rutile-type PdF2 (P42/mnm), started as rutile
functional: LDA (VWN)
DOS within ~0.2 eV of E_F: 0.846 states/eV per atom

IrAg7 (Fm-3m), at 9 GPa
functional: HLE17
DOS within ~0.2 eV of E_F: 0.288 states/eV per atom

AlCo3 (Pm-3m), -1.5% biaxial strain in the (001) plane
functional: HLE17
DOS within ~0.2 eV of E_F: 0.607 states/eV per atom
Fermi velocity averaged over the Fermi surface: 3.074 10⁵ m/s
degree of spin polarisation around E_F: -45.81 %
largest on-site spin moment: 1.465 μ_B

BaSrIrMg (R3m), +2.4% biaxial strain in the (0001) plane, other dimensions held
functional: DFT-r2SCAN
DOS within ~0.2 eV of E_F: 0.718 states/eV per atom
strain energy: 10.23 meV/atom
average of the two in-plane principal stresses (tension taken as positive): 1.814 GPa

LaIrPb2 (Cmcm)
functional: BEEF-vdW
DOS within ~0.2 eV of E_F: 0.588 states/eV per atom

Co2PtPd (P4/nmm)
functional: DFT (LDA)
DOS within ~0.2 eV of E_F: 0.968 states/eV per atom
degree of spin polarisation around E_F: -54.17 %
G_Hill: 120.8 GPa
VRH-averaged elastic modulus E: 313.5 GPa
C11: 470.2 GPa
C12: 118.1 GPa

FePdAl2 (P4/mmm)
functional: DFT-PBEsol
DOS within ~0.2 eV of E_F: 0.292 states/eV per atom
Fermi velocity averaged over the Fermi surface: 4.750 10⁵ m/s
G_Hill: 102.2 GPa
VRH-averaged elastic modulus E: 258.5 GPa
C11: 293.6 GPa
C12: 133.1 GPa

Nb5Pb (Cmmm), +0.5% biaxial strain in the (010) plane
functional: r²SCAN+SOC
DOS within ~0.2 eV of E_F: 0.789 states/eV per atom

NbV5 (P-3m1), +2% uniaxial strain along [0001]
functional: DFT-HSE06
DOS within ~0.2 eV of E_F: 1.130 states/eV per atom

Ga3BN3As (Cm), at 9 GPa
functional: WC
DOS within ~0.2 eV of E_F: 0.107 states/eV per atom

CsNbCl3 (P63/mmc), on the lattice of CsVCl3
functional: DFT-PBEsol
remark: doubtful: the k-mesh, or the interpolation on it, may be too coarse
DOS within ~0.2 eV of E_F: 0.607 states/eV per atom

Ce2N2Cl5 (Cmmm)
functional: DFT (LDA)
DOS within ~0.2 eV of E_F: 1.253 states/eV per atom

Ni5PdIn2 (I4/mmm)
functional: optB88-vdW
DOS within ~0.2 eV of E_F: 1.027 states/eV per atom
degree of spin polarisation around E_F: -45.95 %
largest on-site spin moment: 0.276 μ_B

ZnO2 (I41/amd)
functional: TPSS
DOS within ~0.2 eV of E_F: 0.844 states/eV per atom

ZrSiGe2 (Pmm2)
functional: DFT-HSE06
DOS within ~0.2 eV of E_F: 0.090 states/eV per atom

Mo2S3 (P21/m), +1.5% biaxial strain in the (001) plane
functional: AM05
remark: doubtful: the average over energy may be far from the value at the Fermi level itself, and can even change the other way
DOS within ~0.2 eV of E_F: 0.443 states/eV per atom

Sr2Ni2GeSi (P4mm)
functional: DFT-PBEsol
DOS within ~0.2 eV of E_F: 0.660 states/eV per atom

Ni5Cu (P-6m2), +0.75% biaxial strain in the (0001) plane
functional: vdW-DF2
DOS within ~0.2 eV of E_F: 1.709 states/eV per atom
degree of spin polarisation around E_F: -76.77 %
largest on-site spin moment: 0.582 μ_B

Sr2MgAl3 (Cm)
functional: DFT-PBEsol
DOS within ~0.2 eV of E_F: 0.489 states/eV per atom

Hf3TaP4 (P3m1), on the lattice of Hf3ZrP4
functional: DFT-r2SCAN
DOS within ~0.2 eV of E_F: 0.334 states/eV per atom

Sn2GeSiP4 (I-4)
functional: SCAN+rVV10
DOS within ~0.2 eV of E_F: 0.143 states/eV per atom

CsCl-type CdO
functional: r²SCAN+D3(BJ)
DOS within ~0.2 eV of E_F: 0.262 states/eV per atom
Fermi velocity averaged over the Fermi surface: 1.505 10⁵ m/s

ZrHfSiGe (Pmmm), on the lattice of ZrTiSiGe
functional: rev-vdW-DF2
DOS within ~0.2 eV of E_F: 0.410 states/eV per atom
Fermi velocity averaged over the Fermi surface: 4.540 10⁵ m/s

MnP-type MoAs (Pnma), +1% biaxial strain in the (001) plane
functional: DFT-r2SCAN
DOS within ~0.2 eV of E_F: 0.556 states/eV per atom
strain energy: 2.438 meV/atom
average of the two in-plane principal stresses (tension taken as positive): 2.247 GPa